{"compound": "Y₆Ga₃O₂", "space_group": "#139", "method": "r²SCAN+rVV10", "rigidity modulus [GPa]": 43, "modulus of elasticity in tension [GPa]": 110}
{"compound": "Au₅Ga₂", "space_group": "#62", "method": "r²SCAN", "E_f [eV per atom]": -0.1}
{"compound": "ScNbRu₂", "space_group": "#225", "method": "r²SCAN", "bulk modulus K [GPa]": 208}
{"compound": "Hf3Bi2Sb", "space_group": "Cmcm", "method": "r²SCAN+rVV10", "bulk modulus K [GPa]": 104}
{"compound": "Ga2Se5", "space_group": "C2/m", "method": "r²SCAN+rVV10", "energy cost of exfoliation per unit area (ΔE_exf) [meV/Å^2]": 17.9, "exfoliation energy without dispersion correction [meV/Å^2]": 5.4}
{"compound": "gadolinium molybdate", "space_group": "#113", "system": "interstitial molybdenum (Moᵢ)", "method": "r²SCAN", "remark": "with the framework broken", "single-atom molybdenum binding energy in the host [eV]": -3.01}
{"compound": "(SF₆)(SeF₆)₁₁", "space_group": "#147", "method": "HSE06", "calculated SOC-corrected band gap [eV]": 6.31}
{"compound": "(213̄1)-oriented UPd₂Al₃ surface", "space_group": "#191", "method": "r²SCAN", "surface energy σ [J/m²]": 1.7}
{"compound": "half-Heusler MgCuBi", "method": "r²SCAN", "net magnetization [Bohr magnetons per atom]": 0.0}
{"compound": "CaPt₇(SO₄)₈", "space_group": "#2", "method": "HSE06", "E_f [eV per atom]": -1.1}
{"compound": "Cu2CdGeTe3S", "space_group": "Cm", "system": "(010) surface", "method": "r²SCAN", "remark": "on (010), next to Cd, Cu and Te", "energy of dissociatively adsorbed H₂ with adjacent fragments, using the r²SCAN functional [eV]": 0.48}
{"compound": "Sc₁₂Cu₅In", "space_group": "#71", "method": "r²SCAN", "rigidity modulus [GPa]": 37, "modulus of elasticity in tension [GPa]": 96}